Computed values

Hf₂S₃Se₅Ti₂ (#1) by TPSS (remark: doubtful: it includes the strain energy of another functional's geometry) -> ΔEf -1.34 eV/atom
A15 Mo3Pt (Pm-3n) by DFT-r2SCAN -> ΔEf -0.10 eV/atom
GaInPSb (#11) by DFT-PBEsol -> ΔEf 0.00 eV/atom
S₃Sn₂Te (#12) by optB88-vdW (remark: doubtful: it includes the strain energy of another functional's geometry) -> ΔEf -0.31 eV/atom
CN₃VW₃ (#156) by DFT-r2SCAN -> ΔEf -0.44 eV/atom
AlNi₃Zn₃ (#166) by DFT-HSE06 -> ΔEf -0.30 eV/atom
AgGeRhS₄ (#74) by PET-OMAD-S (machine-learned potential) -> ΔEf -0.45 eV/atom
Mn₃NbRu₃Ta₂Ti₃ (#35) by optB86b-vdW (remark: doubtful: it includes the strain energy of another functional's geometry) -> ΔEf -0.47 eV/atom